Formula; Space group; System; Functional; Remark; Result
amorphous gallium-zinc oxide (1:5 Ga:Zn); -; "O atom (bonded to 1 Ga and 3 Zn; 2.74 Å from the defect) at an O vacancy holding one H (charge +1; as H on metal; the missing O was bonded to 2 Ga and 1 Zn; nearest metals Ga at 1.7 Å, Zn at 2.0 Å, Ga at 2.9 Å, Zn at 3.1 Å and Ga at 3.4 Å)"; r²SCAN; "such values missed their lab check; a learned potential made the glass"; "¹⁷O QCC (C_Q) 2.53 MHz; η_Q 0.12"
RuAl; Pm-3m; kink in the step along [1-11] on the (110) surface, unreconstructed, from the vicinal (6 5 -2) and (10 7 -2) surfaces with kinks 8.6 and 12.0 Å apart and terraces 8.0 and 8.9 Å wide, mean of its four sorts of kink; LDA on rescaled PBEsol geometries; "the same calculation in r2SCAN+rVV10 missed its lab check; not converged with the slab's thickness or the k-mesh; negative in at least one functional, perhaps from numerical error or the kinks' interaction; may include a rearrangement that the flat terrace's cell can't make"; formation energy per kink 243 meV
zinc-blende AlAs; -; C–H defect pair (C_As–H_i), charge -2, C2v symmetry, atom: the defect's C, with 4 Al as neighbours; r²SCAN; -; "on-site force constant along the stiffest axis (all other atoms fixed) 19.0 eV/Å²; on-site force constant along the intermediate principal axis (all other atoms fixed) 17.0 eV/Å²; self-force constant along the softest principal axis with the rest of the lattice frozen 10.8 eV/Å²"
wurtzite BeO; -; Cd on the Be site (Cd_Be); r²SCAN; -; "cadmium Bader net charge at a total defect charge of 0 1.23 e; cadmium Bader net charge at a total defect charge of -1 0.72 e; cadmium Bader net charge at a total defect charge of -2 0.14 e"
Si(GeH3)(OH)2-GeH3 + H2O2 reaction in water (Si–Ge bond oxidation, cluster model of SiGe); -; 4 further explicit waters, etchant at 1 mol/L, multistep oxidation; ωB97M-V/C-PCM//B3LYP-D4; "this method missed its lab check; the change with temperature is unreliable; ωB97M-V's barriers for Ge and SiGe are far above those from measured etch rates"; decadic logarithm of the Eyring–Polanyi rate per bond in s⁻¹ at 80 °C with etchant at 1 mol dm⁻³ -1.2
thermal ALD of TiSi2 on Si-terminated C49-TiSi2(021) (axes a < c < b) from Ti(CH3CH(CH3)O)4, then SiCl4, then H2; -; doses: 10 Pa for 2 s then 100 Pa for 10 s then 100 Pa for 10 s, with 5 s purges; a mean-field microkinetic model on r²SCAN+rVV10//rev-vdW-DF2 (worse than guessing on published processes); "this model missed its lab check; growth from the precursor alone may be false; the model has no sink for the precursor's carbon, so any that stays limits growth; no growth of TiSi2, with solid SiC favoured; that may be false, as this functional puts deposition too far uphill"; "net GPC (Si, 200 °C) 0.00 atoms/nm²; net GPC (Ti, 200 °C) 0.0068 atoms/nm²"
bixbyite In2O3; -; Pd on the In site (Pd_In), charge 0, spin 1/2, on the In site with 6 O at a mean 2.18 Å, about Ci symmetry, nucleus: In with 6 O at 2.13 to 2.23 Å, 3.32 Å from the atom with the most spin, mean of 2 alike; PBEsol on HSE06 geometries; -; "C_Q(¹¹⁵In) 121 MHz; local spin population from Voronoi analysis 0.000 electrons"
hexagonal GaN; -; Cd–F defect pair (Cd_Ga–F_i), charge -1, spin 1/2, about C1 symmetry, nucleus: Ga with 4 N at 1.96 to 2.02 Å and 1 F at 1.99 Å, 2.02 Å from the atom with the most spin; DD-PBE0 on HSE06 geometries; -; "nuclear quadrupole coupling constant (NQCC) of gallium-69 17.6 MHz; local spin population from Voronoi analysis -0.004 electrons"